Ca2SnPbAsP in P4mm (+1% biaxial strain in the (001) plane) was studied in HISS, where its calculated band gap equals 0.00 eV. Within DFT-HSE06, CdHg₂S₂Se in R3m (biaxial ε∥ = -1.5%, (0001) plane) is found to have a calculated band gap of 0.64 eV. Sc₄GeTe₃ in Pm3̄m was studied in GAM, where its formation energy equals -0.47 eV per atom. Within DFT-r2SCAN, U2Fe3Sn in P63/mmc (remark: doubtful) is found to have a net magnetic moment of 0.31 μB per atom.